compound	space group	case	functional	calculated VBM–CBM gap [eV]
rhombohedral ordered Sc$_{0.5}$In$_{0.5}$N	R$\bar{3}$m, #166	under biaxial strain of -0.75% in the (0001) plane	hybrid DFT (HSE06)	2.11
orthorhombic Sr$_2$PtO$_4$	Cmmm, #65	same cell size and shape as Ca$_2$PtO$_4$	DFT (PBEsol)	0.67
WCo4Al3	I4/mmm	on the lattice of WRu4Al3	hybrid DFT (HSE06)	0.00
TaNb2Mo5	I4/mmm	-1.5% biaxial strain in the (001) plane, other dimensions held	DFT (r2SCAN)	0.00